First-principles data

1. product complex of the gas-phase protolysis W((CH3)3CN)2(N(CH3)2)2 + HI → W((CH3)3CN)2(N(CH3)2)I + HN(CH3)2, in the singlet electronic state: ωB97X-D3(BJ) H–N distance (bond formed in the reaction) 1.02 Å, Mayer bond order (MBO) of the H–N bond created during the reaction 0.93
2. bare β-Si3N4 (0001) surface, C atom (bonded to O and Mo; C-O 1.13 Å, C-Mo 2.14 Å) of intact adsorbed Mo(CO)6, adsorption density 0.67 nm⁻²: r2SCAN on r2SCAN+rVV10 geometries (remark: the surface is metastable, as it has a lower form; at best metastable, as a reacted form is lower; less sure, as electrons probably drifted into a level that the hole pulls down) final-state partial charge on C from Bader analysis, including the charge of the core hole 0.53 e, Bader electrons gained by the adsorbate upon core-hole creation (overestimates the charge transfer) 0.42